Calculated properties

Formula & Space group & System & Theory & Result \\
\hline
monoclinic Ge$_5$Sn$_2$C$_5$ & Pm & - & r²SCAN & energy of formation 0.7 eV per atom \\
B27-titanium monoboride & - & (001) facet, 4.6 Å thin film & GGA-PBE & work function 3.8 eV \\
monoclinic Co$_2$GeSi & P2$_1$ & (100) facet, 13.4 Å thin film & PET-OMat-S (machine-learned potential) & surface energy 1.4 J/m² \\
CrB-type scandium monosilicide & - & (100) facet, 7.9 Å thin film & GGA-PBEsol & density of states within about 0.2 eV of the Fermi level 0.956 states/eV per atom \\